Simulation summary

Crystal	System	Functional	Remark	Result
freestanding (-111)-oriented monoclinic ZrO2 (P21/c) thin film with a thickness of 8 cation layers	double-sided H2O adsorption, 4 per side per 44 Å² cell	r2SCAN+rVV10	not checked against measurements; some molecules are loosely bound and turn easily; sensitive to the arrangement of H	expansion (+) or contraction (−) of the 1–2 cation layer spacing relative to bulk (numbering starts at the face with the higher vacuum level) -0.2 %; expansion (+) or contraction (−) of the 2–3 cation layer spacing relative to bulk (numbering starts at the face with the higher vacuum level) 0.1 %; expansion (+) or contraction (−) of the 3–4 cation layer spacing relative to bulk (numbering starts at the face with the higher vacuum level) 0.2 %; expansion (+) or contraction (−) of the 4–5 cation layer spacing relative to bulk (numbering starts at the face with the higher vacuum level) 0.2 %; expansion (+) or contraction (−) of the 5–6 cation layer spacing relative to bulk (numbering starts at the face with the higher vacuum level) 0.2 %; expansion (+) or contraction (−) of the 6–7 cation layer spacing relative to bulk (numbering starts at the face with the higher vacuum level) 0.2 %
a free-standing (100) film of 6 cation layers cut from polar orthorhombic (Pca21) HfO2	polar axis c, with 1 × (O replaced by 2 F) on each face per 25 Å² cell	r2SCAN+rVV10	not checked against measurements	relative change in interlayer spacing from the bulk value for cation layers 1 and 2 (layer 1 at the surface, mean of the two faces) 0.3 %; relative change in interlayer spacing from the bulk value for cation layers 2 and 3 (layer 1 at the surface, mean of the two faces) 0.3 %; relative change in interlayer spacing from the bulk value for cation layers 3 and 4 (layer 1 at the surface, mean of the two faces) 0.2 %
a free-standing (001) film of 6 cation layers cut from monoclinic (P21/c) Hf0.5Zr0.5O2	Hf and Zr in alternate planes, with 2 × (O replaced by 2 F) on each face per 27 Å² cell	r2SCAN+rVV10	not checked against measurements	relative change in interlayer spacing from the bulk value for cation layers 1 and 2 (layer 1 at the surface, mean of the two faces) 1.1 %; relative change in interlayer spacing from the bulk value for cation layers 2 and 3 (layer 1 at the surface, mean of the two faces) -0.2 %; relative change in interlayer spacing from the bulk value for cation layers 3 and 4 (layer 1 at the surface, mean of the two faces) -0.2 %